First-principles data

The carbon–hydrogen complex (C(O)–H(i)) in monoclinic Ga2O3 (charge +3, on the O site with 3 Ga at 1.84 to 1.94 Å, atom: C with 1 H at 1.09 Å, 2 O at 1.46 Å and 1 Ga at 2.00 Å, part of the defect) was studied in r2SCAN ΔSCF (remark: such values missed their lab check), where its initial-state part of the C 1s shift (relative to interstitial C at charge +4) equals -3.90 eV.
The 12 Ga atoms in a-In–Ga–Zn–O with cation ratio In:Ga:Zn = 4:1:1 (defect-free, quenched sample 4) was studied in DFT (r2SCAN) (remark: not checked against measurements; a learned potential made the glass), where its standard deviation over atoms of the initial-state Ga 1s shift equals 0.14 eV, its lowest initial-state Ga 1s binding-energy shift (relative to their mean) equals -0.30 eV and its highest initial-state Ga 1s binding-energy shift (relative to their mean) equals 0.22 eV.
thermal ALD of Mo on Mo(111) from MoCl4, then H2 (doses: 10 Pa for 2 s then 100 Pa for 10 s, with 5 s purges) was studied in a mean-field microkinetic model on r2SCAN+rVV10//rev-vdW-DF2 (worse than guessing on published processes) (remark: this model missed its lab check), where its lowest temperature of the ALD window (scanned from 50 to 400 °C) equals 175 °C and its highest temperature of the ALD window (scanned from 50 to 400 °C) equals 400 °C.
SrTiO3 (perovskite, 4 f.u.) with 1 La-for-Sr and 1 Na-for-Sr substitutions (lowest arrangement found, stress-free, space group Amm2, pseudocubic axes a ≤ b ≤ c, single domain at 0 K and fixed strain) was studied in DFT (LDA) (remark: the same calculation in r2SCAN+rVV10 missed its lab check; a very soft mode makes the permittivity uncertain along one axis; functionals disagree over twofold along one direction; functionals disagree on how polar it is; the soft mode is very sensitive to the pseudopotentials; the cell is polar, so this may be a frozen ferroelectric's response; omits the quantum motion that keeps real SrTiO3 non-polar), where its lowest principal static permittivity equals 163, its middle principal static permittivity equals 325 and its highest principal static permittivity equals 670.
AlMe2Cl adsorbed on α-cristobalite SiO2(101) with 4.9 OCH3 per nm² (coverage 0.61 per nm², intact) was studied in HSE06-D3//r2SCAN+rVV10 (remark: not checked against measurements; distant slab atoms move, so it may depend on the cell's size; counts from the monomer, though the vapour can be largely dimers; at best metastable, as a reacted form is lower in r2SCAN+rVV10), where its adsorption energy (negative if bound) equals -1.20 eV.
the reaction SiHCH3* → CH3* + SiH* on Si/Ti-terminated C54-TiSi2(131) (axes a < b < c) was studied in harmonic transition-state theory on rev-vdW-DF2 (remark: this method missed its lab check on barriers), where its log10 of the forward rate constant in s⁻¹ (200 °C) equals 5.2, its log10 of the forward rate constant in s⁻¹ (300 °C) equals 6.5, its log10 of the forward rate constant in s⁻¹ (400 °C) equals 7.4 and its log10 of the backward rate constant in s⁻¹ (300 °C, per site at unit coverages) equals 8.6.
a freestanding Hf0.5Zr0.5O2 membrane with (101) faces and 5 cation layers, derived from the tetragonal P42/nmc polymorph (indexed on a 3.6 × 3.6 × 5.2 Å cell, Hf and Zr in alternate planes, with 4 HF taken up on each face per 45 Å² cell) was studied in r2SCAN on r2SCAN+rVV10 geometries (remark: not checked against measurements; it may have no barrier to the lower form; only metastable), where its surface energy (mean of both faces, relative to the crystal and free HF at 0 K) equals -1.02 J/m², its energy relative to the bulk monoclinic (P21/c) phase and free HF at 0 K equals -173.5 meV per cation and its energy change from the bare film (per HF taken up, negative if favorable) equals -1.617 eV.
Within r2SCAN+rVV10, the band of the up-and-down vibration of H bonded to three Ru (one mode per cell) at the reacting site after the step EtSH → SEt* + H* (EtSH dissociates at a bond to H) on clean Ru(0001) (1.0 nm² cell) (remark: such values missed their lab check in r2SCAN+rVV10; the product may have lower forms) is found to have a harmonic wavenumber of 1210 cm-1 and a harmonic wavenumber with D in place of H of 858 cm-1.